Simulation summary

## silicon (space group Fd-3m), vacancy Frank partial, Burgers vector 1/3⟨111⟩, line along ⟨110⟩, fault plane (111), core structure: 5/7 ring, with every atom fourfold, dipole array with cores 16 Å apart
r²SCAN results
remark: not checked against measurements
θ_min (dislocation core): 85 degrees
largest bond angle in the core: 134 degrees
min. ΔV_Voronoi/V_bulk at the core: -10.0 %
maximum change in atomic Voronoi volume relative to bulk at the dislocation core: 9.8 %

## interstitial F in amorphous In-Ga-O with an In/Ga atomic ratio of 1/5, at a site where it rests at charge -1 as a fluoride ion, with F bonded to Ga at 1.87 Å, Ga at 2.16 Å, Fermi level at the conduction band minimum, against ½F2
HISS results
remark: a learned potential made the glass; not checked against measurements; one site in one model
energy required to form the defect in charge state -1: -3.78 eV

## bare α-Al2O3(0001), ordered monolayer of the amine C18H39N (R-NH2 → RNH2*, R = octadecyl), 3.41 molecules per nm², 2 per cell
rev-vdW-DF2 results
remark: this kind of calculation missed its lab check
height of the monolayer's topmost atom above that of the uncoated surface, excluding hydrogen atoms: 15.7 Å

## SiH(NMe2)3 adsorbed on dried amorphous SiO2, with strained, exposed Si and 1.4 free OH per nm², coverage 0.69 per nm², intact
rev-vdW-DF2//r2SCAN+rVV10 results
remark: the same calculation in r2SCAN+rVV10 missed its lab check; one small patch, and a learned potential made the glass; the surface is metastable, as it has a lower form; at best metastable, as a reacted form is lower in r2SCAN+rVV10
adsorption energy E_ads (negative = exothermic): -1.55 eV